DFT results

With rev-vdW-DF2, we obtain for the reaction NO* → N* + O* on Pt(111) (remark: not checked against measurements) a reaction energy E_rxn, non-interacting separate adsorbates of -0.07 eV.

With r2SCAN+rVV10, we obtain for the etch step (*Cl)2(*O)2(*OH)Zn → the surface without it + ZnCl2(g) (ZnCl2 leaving; once the site has reacted with 2 HCl) on bare WZ ZnO (10-10) surface (cell area 1.34 nm²) (remark: not checked against measurements) a reaction energy to separated products of 3.37 eV.

With rev-vdW-DF2, we obtain for the step in which adsorbed CH3 and adsorbed O react to give adsorbed CH2 and adsorbed OH on Rh(100) (remark: not checked against measurements) a reaction energy E_rxn, non-interacting separate adsorbates of -0.25 eV.

Calculations on the etch step (*N)2SiF2 + HF(g) → (*N)SiF3 + *NH (HF breaking the Si-N back bond; once the site has reacted with 1 HF; the site also has a dative bond to *NH2) on β-Si3N4(0001) with OH and NH coverages of 6.0 and 6.0 nm⁻² (cell area 1.50 nm²) with r2SCAN+rVV10 (remark: not checked against measurements; other bonds change too; the surface is metastable, as it has a lower form) yield a net energy change from non-interacting reactants to product at the preferred site among those tested of -1.81 eV.

With r2SCAN on r2SCAN+rVV10 geometries, we obtain for the reaction Si-O + CH3OH → Si-OCH3 + H-O of one molecule with one Si-O bond in methyl-terminated OSG (SiCOH) with Me/Si ≈ 0.33 (Si30C10O55H30 cell) (one site chosen for a low-lying TS, d(Si–O) = 1.63 Å, ∠Si–O–Si = 126°, 4 O on the attacked Si, 2 Si on the leaving O) (remark: the same calculation in r2SCAN+rVV10 missed its lab check on reaction energies; the glass is a bond-switching model) a reaction energy relative to the gas-phase molecule and the pristine glass (negative = exothermic) of -0.05 eV.

Calculations on the reaction Al(hfac)(CH3)* → Al(hfac)* + CH3* on Al/Cu-terminated θ-CuAl2(101) (hfac: hexafluoroacetylacetonate) with RPBE//rev-vdW-DF2 (remark: this method puts whole depositions too far uphill) yield a reaction energy E_rxn, non-interacting separate adsorbates of 0.48 eV.

With optB88-vdW//rev-vdW-DF2, we obtain for the splitting of SiH3SiH* into SiH3* and SiH* on the scandium/silicon-terminated (010) face of ScSi (c the shortest axis, b the longest) (remark: not checked against measurements) a reaction energy E_rxn, non-interacting separate adsorbates of -0.41 eV.

With rev-vdW-DF2, we obtain for Zr(CH3O)(CH3)(ads) → Zr(CH3)(ads) + CH3O(ads) on Al-terminated ZrAl3-type ZrAl3(110) (remark: this method puts whole depositions too far uphill) a reaction energy E_rxn, non-interacting separate adsorbates of 0.40 eV.

Calculations on the reaction SiH2Cl* → SiHCl* + H* (decomposition of an adsorbed fragment; the group's H moves to a surface Si atom that is three or more bonds from its site, and its Si atom bonds to a surface Si atom that is two bonds from its site) at the two atoms of one dimer (Si-SiH2Cl and Si-Cl) on otherwise clean Si(001)-(2×1) with one subsurface Ge atom directly below the reaction site (2.36 nm² supercell) with RPBE//r2SCAN+rVV10 (remark: not checked against measurements; a bare dimer is flat rather than buckled in some state; the reference surface relaxed to a lower form) yield a reaction energy of -0.32 eV and a ΔEr to the product at the lowest-energy site found of -0.86 eV.

With rev-vdW-DF2, we obtain for the reaction SiCl3F* → SiCl2F* + Cl* on Ni/Si-terminated NiSi(010) (axes b < a < c) (remark: not checked against measurements) a reaction energy E_rxn, non-interacting separate adsorbates of -1.14 eV.

With rev-vdW-DF2, we obtain for the dissociation of adsorbed CH2CCHCCH into adsorbed CHCCHCCH and H on Ir(100) (remark: not checked against measurements) a reaction energy E_rxn, non-interacting separate adsorbates of -0.06 eV.

With r2SCAN+rVV10//rev-vdW-DF2, we obtain for the reaction AlH(dmap)* → AlH* + dmap* on Al/Cu-terminated η2-CuAl(001) (axes b < c < a) (dmap: 1-dimethylamino-2-propoxide) (remark: this method puts whole depositions too far uphill) a reaction energy E_rxn, non-interacting separate adsorbates of 0.62 eV.

With r2SCAN+rVV10, we obtain for the reaction Si-F + H2S → Si-SH + HF of one molecule with one Si-F bond in Si36F8O68 model of FSG (SiOF) containing 7 atom % F (for one representative 1.58 Å bond, attacked Si with Si–F 1.58 Å and Si–O 1.60, 1.60 and 1.62 Å, leaving F bonded to 1 Si) (remark: this method missed its lab check on reaction energies; the glass is a bond-switching model) a reaction energy (relative to the gas-phase molecule and pristine glass, by-product in the gas phase, negative if exothermic) of 1.02 eV.

With r2SCAN+rVV10//rev-vdW-DF2, we obtain for AlH(CH3)2* → AlH(CH3)* + CH3* over Al3Sc(111) terminated by Al and Sc, acac precoverage 2.5 nm⁻² (2.03 nm² cell, acac: acetylacetonate) (remark: this method puts whole depositions too far uphill) a reaction energy E_rxn, non-interacting separate adsorbates of -0.67 eV.

Calculations on the reaction SiF3N(CH3)2* → N(CH3)2* + SiF3* on Si-terminated Mo5Si3(110) with RPBE//rev-vdW-DF2 (remark: not checked against measurements) yield a reaction energy E_rxn, non-interacting separate adsorbates of -0.44 eV.

Calculations on the reaction Hf-O + H2 → Hf-H + H-O of one molecule with one Hf-O bond in Hf2Si2O5N2 (amorphous) (mean from a sample of 3 typical bonds) with rev-vdW-DF2 on r2SCAN+rVV10 geometries (remark: the same calculation in r2SCAN+rVV10 missed its lab check on reaction energies; a learned potential made the glass; the search is unsure in glasses with a metal; at some sites the attacked bond doesn't fully break; at some sites the search may have missed a lower form) yield a reaction energy relative to the gas-phase molecule and the pristine glass (negative = exothermic) of 1.76 eV.

With rev-vdW-DF2, we obtain for loss of one H atom from adsorbed CH2 to the surface, forming CH* and H*, on Al-terminated NiAl(100) (remark: not checked against measurements) a reaction energy E_rxn, non-interacting separate adsorbates of 0.05 eV.

Calculations on the reaction B-N + HBr → B-Br + H-N of one molecule with one B-N bond in SiBCN (amorphous, 8 at% H, model formula Si28B24N54C8H10) (for a typical B–N bond of 1.44 Å, with 2 N and 1 C neighbors on the attacked B and 2 B and 1 Si on the leaving N, whose other bonds make angles of 98° and 129° with this bond) with PBE0-D3(BJ) on r2SCAN+rVV10 geometries (remark: the same calculation in r2SCAN+rVV10 missed its lab check on reaction energies; the glass is a bond-switching model; this glass's gap and easiest reactions may be those of defects; the attacked bond doesn't fully break) yield a reaction energy relative to the gas-phase molecule and the pristine glass (negative = exothermic) of 0.04 eV.

Calculations on the reaction O-H* + NbF5 → O-NbF4* + HF (first ligand exchange) on hydroxylated α-Al2O3(0001), with 15.3 bridging OH per nm² (1.37 nm² cell) with HSE06-D3(BJ)//r2SCAN+rVV10 (remark: not checked against measurements) yield an energy of the separated products relative to the separated reactants of -1.56 eV, a reaction energy from isolated reactants to adsorbed products (before desorption) of -2.25 eV and a volatile by-product desorption energy of 0.68 eV.

With r2SCAN on r2SCAN+rVV10 geometries, we obtain for the reaction Zn-O + H2 → Zn-H + H-O of one molecule with one Zn-O bond in InGaZnO4 (amorphous) (at one 1.97 Å bond of the attacked ZnO4 unit, selected for low transition-state energy, the leaving O bound to 2 Zn and 2 In at 84°, 113° and 166° from the bond) (remark: the same calculation in r2SCAN+rVV10 missed its lab check on reaction energies; a learned potential made the glass; other bonds change too; the search is unsure in glasses with a metal; reducing the cations instead may be far more favourable) a reaction energy relative to the gas-phase molecule and the pristine glass (negative = exothermic) of 0.34 eV.

Calculations on the surface dissociation step AlH3F* + * → AlH3* + F* on Al/Ru-terminated RuAl(110) with r2SCAN+rVV10//rev-vdW-DF2 (remark: this method puts whole depositions too far uphill; the slab's lower magnetic state isn't used) yield a reaction energy E_rxn, non-interacting separate adsorbates of 0.55 eV.

Calculations on the reaction Al(CH3)2* → AlCH3* + CH3* (decomposition of an adsorbed fragment; the group's CH3 moves to a surface Ga atom that is bonded to its site, and its Al atom bonds to a surface Ga atom that is bonded to its site) at two bonded surface atoms (Ga-CH3 and Sb-Al(CH3)2) on otherwise unpassivated GaSb(110) surface (1.58 nm² supercell) with rev-vdW-DF2//r2SCAN+rVV10 (remark: not checked against measurements; the surface rearranged as it relaxed) yield a reaction energy of 0.47 eV and a ΔEr to the product at the lowest-energy site found of 0.32 eV.

Calculations on the etch step *NH2 + *NH → *N + NH3(g) (NH3 forming from NH2 and a neighbouring NH; once the site has reacted with 3 HCl) on unpassivated ZrN(100) surface (1.36 nm² supercell) with RPBE//r2SCAN+rVV10 (remark: not checked against measurements; its electronic state is in doubt; the initial surface may have a lower form) yield a reaction energy to the separated products of -0.21 eV and an E_rxn to the adsorbed product state of -0.99 eV.

Calculations on the elementary step Si3H8* → SiH3SiH2SiH2* + H* on CoSi(100) (Co/Si termination, CH2CHCH2 precoverage 3.4 nm⁻²) (supercell area of 1.17 nm²) with rev-vdW-DF2 (remark: not checked against measurements; the layer rearranges into a higher form than its reference, and a lower one may exist; it may split as it lands) yield a reaction energy E_rxn, non-interacting separate adsorbates of 0.04 eV.

Calculations on the reaction TiCp2* → Ti(cyclo[CCHCHCHCH])(Cp)* + H* on Si-terminated C49-TiSi2(021) (axes a < c < b) with r2SCAN+rVV10//rev-vdW-DF2 (remark: this method puts whole depositions too far uphill; the surface itself rearranges) yield a reaction energy E_rxn, non-interacting separate adsorbates of -1.15 eV.

With r2SCAN+rVV10, we obtain for the etch step (*As)(*AsH)(*F)InF2 → the surface without it + InF3(g) (InF3 leaving; once the site has reacted with 3 HF) on bare InAs(110) (1.57 nm² cell) (remark: not checked against measurements) a reaction energy to the separated products of 2.60 eV and a ΔE_des of the gaseous product of 2.33 eV.

Calculations on the ligand transfer F* + Hhfac → hfac* + HF, which hands hfac to a top Sn atom (originally bonded to 5 O and 1 F) on fluorinated rutile SnO2(110), with 9.3 F per nm² (1.29 nm² cell) with RPBE//r2SCAN+rVV10 (remark: not checked against measurements; its electronic state is in doubt; sensitive to the slab's thickness) yield a net reaction energy including product desorption, relative to the separated reactants of 1.50 eV and a ΔE_des of the gaseous product of -0.01 eV.

Calculations on the reaction Si-C + HCl → Si-Cl + H-C of one molecule with one Si-C bond in amorphous silicon oxycarbide with 9% C and no H (modelled as Si42C10O64) (at one 1.88 Å bond picked for a low product, with the attacked Si bonded to 3 O and 1 C, and the leaving C to 4 Si at angles of 108°, 110° and 128° to the bond) with r2SCAN on r2SCAN+rVV10 geometries (remark: the same calculation in r2SCAN+rVV10 missed its lab check on reaction energies; the glass is a bond-switching model) yield a reaction energy relative to the gas-phase molecule and the pristine glass (negative = exothermic) of -1.60 eV.

Calculations on the etch step F(g) → F (on the site's own Ge), with the surface's Ge-Ge parted (the first reaction of F• near the Ge-Ge chain bond of (*Ge)(*GeH)GeF2; once the site has reacted with 1 HF) on mono-H-terminated Ge(110), one H per top-layer Ge (1.36 nm² supercell) with r2SCAN+rVV10 (remark: not checked against measurements) yield a reaction energy referenced to the separated reactants of -3.52 eV.

Calculations on the reaction O-H* + TiCl4 → O-TiCl3* + HCl (first ligand exchange) on GaN (0001) terminated by OH on 75% of the top Ga sites and H2O on the other 25% (1.05 nm² supercell) with rev-vdW-DF2//r2SCAN+rVV10 (remark: not checked against measurements; the polar slab has an unscreened field) yield an E_rxn at the most stable site found (separated products vs. separated reactants) of -0.94 eV.

With rev-vdW-DF2//r2SCAN+rVV10, we obtain for the etch step (*Si)(*SiH)2SiH + H(g) → Si-H-Si, with the radical bridging the two atoms whose bond has parted (H• breaking the Si-Si chain bond) on (110) surface of silicon with every outermost atom terminated by a single hydrogen atom (cell area 1.25 nm²) (remark: not checked against measurements) a ΔE_rxn from isolated reactants to product of -0.58 eV.

Calculations on the reaction Cu(hfac)(cod)* + O* → Cu(hfac)* + cyclo[CH(O)CH2CH2CHCHCH2CH2CH]* on Cu(111) (cod: 1,5-cyclooctadiene, hfac: hexafluoroacetylacetonate) with RPBE//rev-vdW-DF2 (remark: this method puts whole depositions too far uphill) yield a reaction energy E_rxn, non-interacting separate adsorbates of -0.13 eV.